Simulation summary

ZnInGaO4 (No. 160), N substitutional on O, ordered model, O site with 3 Ga and 1 Zn neighbors, q = -1, defect density 1e20 cm⁻³, without phonon-carrier scattering by r2SCAN + T-matrix and Boltzmann transport (remark: this method missed its lab check on dopants that give free carriers; the defect's scattering is probably a little low; the real, disordered material conducts heat much less well) -> mode-averaged phonon-defect scattering rate at 1 THz with only the interatomic force constants (IFCs) perturbed 0.076 ns⁻¹, mode-averaged phonon-defect scattering rate at 1.5 THz with only the interatomic force constants (IFCs) perturbed 0.41 ns⁻¹
β-Ga2O3 (C2/m), V on Ga's site, octahedral Ga site, charge +2, no free-carrier scattering, 1e20 defects/cm³ by r2SCAN + T-matrix and Boltzmann transport (remark: this method missed its lab check on dopants that give free carriers; the defect's scattering is probably a little low; the change in the bonds probably reaches beyond the atoms calculated; the longest shear waves are probably too slow) -> mode-averaged phonon-defect scattering rate at 1 THz with only the interatomic force constants (IFCs) perturbed 0.86 ns⁻¹